Calculated properties

gas-phase ligand exchange MoH2(EtCp)2 + SiH2Cl2 → MoH(EtCp)2Cl + SiH3Cl
functional: r²SCAN-D4//ωB97X-D3(BJ)
remark: not checked against measurements
Δ‡H at 298 K (singlet PES, referenced to separated reactants): 114.1 kJ mol⁻¹

vapor-phase conversion of VOCl₃ and SiH₂I₂ into VOCl₂I and SiH₂ClI by exchange of ligands
functional: CCSD(T)//ωB97X-D3(BJ)
remark: not checked against measurements; its basis overbinds saddles with such heavy atoms, so the barrier is probably too low
Δ‡H at 298 K (singlet PES, referenced to separated reactants): 90.7 kJ mol⁻¹

gas-phase protolysis WHCp2I + HI → WCp2I2 + H2
functional: r²SCAN-D4//ωB97X-D3(BJ)
remark: the same calculation in ωB97M-V missed its lab check on activation energies
Δ‡H at 298 K (singlet PES, referenced to separated reactants): 108.7 kJ mol⁻¹

gas-phase protolysis MoO2(acac)2 + (CH3)3CNH2 → MoO2((CH3)3CNH)(acac) + Hacac, Hacac: acetylacetone (enol), acac: acetylacetonate
functional: PBE0-D3(BJ)//ωB97X-D3(BJ)
remark: the same calculation in ωB97M-V missed its lab check on activation energies; the saddle lies below the separated products
Δ‡H at 298 K (singlet PES, referenced to separated reactants): 8.3 kJ mol⁻¹